HSE06 predicts that the LaRhP (110) surface (I41md, no. 109) (7.2 Å thick film) has an average DOS within approximately ±0.2 eV of the Fermi level of 0.327 states/eV per atom.